DFT results

HSE06 on r²SCAN+rVV10 geometries gives titanium-doped rocksalt ZnO, dopant site fraction 2.08%, compensating cation-vacancy site fraction 2.08% (fully relaxed, single Zn46TiO48 SQS) (remark: this method missed its lab check) a calculated band-gap energy (counting any defect levels) of 2.8 eV.
optB86b-vdW gives a 5-layer stack of BN in Ab Bc Ca Ac Ba stacking (registry given bottom first, anions in caps) (remark: not checked against measurements) a calculated band-gap energy of 4.0 eV.
HSE06 on r²SCAN+rVV10 geometries gives a (111)-oriented SrTiO3/SrZrO3 perovskite superlattice (3/1 cation-plane stacking, zero stress, P-1 symmetry) (remark: not checked against measurements) a calculated band-gap energy of 3.8 eV.
DFT-LDA predicts that wurtzite GaN alloyed with Y at 33.3% of the cation sites ((0001) film, equibiaxial strain -1%, one SQS realization, cell contents Ga32Y16N48) (remark: the same calculation in HSE06 missed its lab check) has a calculated band-gap energy (counting any defect levels) of 2.0 eV.
DFT-LDA predicts that perovskite-structured BaSnO3 (Imma phase under -2% (110) epitaxial strain) (remark: not checked against measurements; functionals give different space groups) has a calculated band-gap energy of 1.6 eV.
DFT-LDA gives polar orthorhombic (Pca21) HfO2 with Si on 6.25% of the cation sites ((111) film at +2% biaxial strain, one quasi-random Hf30Si2O64 cell) (remark: not checked against measurements; the polar phase is strongly distorted) a calculated band-gap energy (counting any defect levels) of 4.2 eV.
optB86b-vdW gives a 3-layer stack of H-MoTe2 in AbA BcB CbC stacking (registry given bottom first, anions in caps) (remark: not checked against measurements) a calculated band-gap energy of 0.9 eV.
DFT (PBEsol) predicts that antipolar orthorhombic (Pbca) Hf0.5Zr0.5O2 with Al on 12.5% of the cation sites, Ge on 6.25% of the cation sites and compensating vacancies on 3.12% of the O sites (stress-free, one quasi-random Hf13Zr13Al4Ge2O62 cell) (remark: not checked against measurements) has a calculated band-gap energy (counting any defect levels) of 3.5 eV.
HSE06 on r²SCAN+rVV10 geometries gives polar orthorhombic (Pca21) HfO2 with Ca on 3.12% of the cation sites and compensating vacancies on 1.56% of the O sites ((001) thin film, -2% epitaxial strain, one Hf31CaO63 SQS supercell, lowest unconstrained path found for ferroelectric switching of 32 f.u.) a calculated band-gap energy (at the transition state) of 5.4 eV.
HSE06 on r²SCAN+rVV10 geometries gives an antiparallel bilayer of PtSe2 on HfS2 in AbC AcB stacking (sites lettered from the bottom, anions in capitals, strained to a common lattice) (remark: not checked against measurements) a calculated band-gap energy of 1.1 eV.
HSE06 on r²SCAN+rVV10 geometries gives polar o-ZrO2 with 12.5% of the cations replaced by Ti ((111) film, equibiaxial strain 0%, one SQS realization, cell contents Zr28Ti4O64) (remark: not checked against measurements) a calculated band-gap energy (counting any defect levels) of 4.6 eV.
DD-PBE0 on r²SCAN+rVV10 geometries gives aluminum-doped TiO2 anatase with interstitial lithium (2 Al in place of Ti and 2 Li_int in 8 formula units) (lowest-energy config. found, stress = 0, SG P-4m2) (remark: not checked against measurements) a calculated band-gap energy of 3.5 eV.
r2SCAN meta-GGA predicts that antipolar HfO2, orthorhombic, SG 61 (Pbca) (on a (111) polar-phase template at -3% epitaxial strain, each phase in its own minimum-energy orientation) (remark: not checked against measurements) has a calculated band-gap energy of 4.9 eV.
HSE06 on r²SCAN+rVV10 geometries predicts that wurtzite AlN alloyed with Mg and Ta at 16.7% and 8.33% of the cation sites, respectively ((0001) thin film, +3% epitaxial strain, one Al36Mg8Ta4N48 SQS supercell, lowest unconstrained path found for ferroelectric switching of 48 f.u.) has a calculated band-gap energy (at the transition state) of 3.2 eV.
HSE06 on r²SCAN+rVV10 geometries predicts that Be-doped monoclinic Hf0.5Zr0.5O2 (P21/c) with Be on 3.12% of cation sites and charge-compensating vacancies on 1.56% of O sites (epitaxially strained to the (111) plane of the polar phase at 0% biaxial strain, in its own lowest-energy orientation, single Zr16Hf15BeO63 SQS) (remark: not checked against measurements; the monoclinic phase is strongly distorted) has a calculated band-gap energy (counting any defect levels) of 5.6 eV.
DD-PBE0 on r²SCAN+rVV10 geometries predicts that rutile TiO2 ((110) epilayer with 0% biaxial strain, sp. gr. P42/mnm) (remark: not checked against measurements) has a calculated band-gap energy of 3.0 eV.
HSE06 on r²SCAN+rVV10 geometries gives anatase TiO2 with 1 Ga for Ti and 1 interstitial H in 16 formula units (lowest arrangement found, stress-free, space group P1) (remark: not checked against measurements) a calculated band-gap energy of 3.7 eV.
HSE06 hybrid DFT gives Sc-doped wurtzite GaN with Sc on 41.7% of cation sites, filling adjacent (0001) planes one after another (Ga28Sc20N48 supercell, zero stress) (remark: this method missed its lab check) a calculated band-gap energy (counting any defect levels) of 3.6 eV.
HSE06 on r²SCAN+rVV10 geometries predicts that wurtzite AlN with charge-compensating vacancies on 2.08% of cation sites and 2.08% of N sites (Al47N47 supercell, zero stress) (remark: this method missed its lab check) has a calculated band-gap energy (counting any defect levels) of 2.3 eV.
DD-PBE0 on r²SCAN+rVV10 geometries gives SrHfO3 (perovskite, 8 f.u. cell, 1 Mg in place of Sr) (stress-free, space group Pm) (remark: not checked against measurements) a calculated band-gap energy of 6.4 eV.
DD-PBE0 on r²SCAN+rVV10 geometries gives perovskite CaZrO3 ((001) film at -2% biaxial strain, space group P21/m) (remark: not checked against measurements) a calculated band-gap energy of 6.1 eV.
HSE06 on r²SCAN+rVV10 geometries gives SrTiO3 in the perovskite structure with 1 La and 1 Al substituting for Sr and Ti, respectively, per 4 f.u. (lowest-energy configuration found, (110) film coherently strained to SrRuO3, space group P1) (remark: not checked against measurements; for one orientation of the dopants; its symmetry isn't settled) a calculated band-gap energy of 3.5 eV.
DD-PBE0 on r²SCAN+rVV10 geometries gives rutile-type TiO2 with 4 Ce substituted for Ti per 8 formula units (one special quasirandom structure, stress-free, space group P1) (remark: not checked against measurements; the rutile cell is partly reconstructed) a calculated band-gap energy of 3.0 eV.
HSE06 on r²SCAN+rVV10 geometries gives layered hexagonal Al0.67Sc0.33N doped with 16.7 cat% La, held flat (in-plane cell vectors of the wurtzite phase's (0001) plane scaled by -1% biaxial strain, one special quasi-random Al24Sc16La8N48 cell) (remark: this method missed its lab check) a calculated band-gap energy (counting any defect levels) of 2.3 eV.
HSE06 hybrid DFT predicts that tetragonal HfO2:In,Nb (P42/nmc, 6.25% In and 6.25% Nb relative to all cations) (fully relaxed, single Hf28In2Nb2O64 SQS) (remark: not checked against measurements; the tetragonal cell is distorted, and is tetragonal only on average) has a calculated band-gap energy (counting any defect levels) of 4.8 eV.
r²SCAN+rVV10 predicts that wurtzite AlN with Ca on 8.33% of the cation sites and Hf on 8.33% of the cation sites (stress-free, one quasi-random Al40Ca4Hf4N48 cell) (remark: the same calculation in HSE06 missed its lab check) has a calculated band-gap energy (counting any defect levels) of 2.9 eV.
HSE06 on r²SCAN+rVV10 geometries predicts that wurtzite Al0.75Sc0.25N alloyed with La at 8.33% of the cation sites ((0001) film, equibiaxial strain 0%, one SQS realization, cell contents Al32Sc12La4N48) (remark: this method missed its lab check) has a calculated band-gap energy (counting any defect levels) of 3.8 eV.
DD-PBE0 on r²SCAN+rVV10 geometries predicts that a (110) superlattice of rutile TiO2 and GeO2 (1 and 3 cation planes in turn, stress-free, space group Pmmm) (remark: not checked against measurements) has a calculated band-gap energy of 3.5 eV.
HSE06 on r²SCAN+rVV10 geometries predicts that wurtzite AlN with B on 12.5% of the cation sites (stress-free, one quasi-random Al42B6N48 cell, uniform polarization reversal through the layered hexagonal structure) has a calculated band-gap energy (at the transition state) of 4.4 eV.
DFT-LDA predicts that tetragonal (P42/nmc) HfO2 with Ce on 6.25% of the cation sites, the dopants occupying adjacent cation planes in turn, normal to the b axis of the polar phase (Hf30Ce2O64 supercell, zero stress) (remark: not checked against measurements) has a calculated band-gap energy (counting any defect levels) of 2.5 eV.
DFT (PBEsol) predicts that wurtzite-type Zn0.67Mg0.33O containing 8.33 at.% substitutional selenium on an anion basis (fully relaxed, single Zn32Mg16O44Se4 SQS) (remark: the same calculation in HSE06 missed its lab check) has a calculated band-gap energy (counting any defect levels) of 1.2 eV.
HSE06 on r²SCAN+rVV10 geometries gives polar orthorhombic (Pca21) HfO2 with Al on 12.5% of the cation sites and compensating vacancies on 3.12% of the O sites (stress-free, single Hf28Al4O62 special quasirandom structure, lowest-barrier path found without constraints for polarization reversal in 32 formula units) (remark: a more distorted form of the stress-free polar phase is lower) a calculated band-gap energy (at the transition state) of 5.0 eV.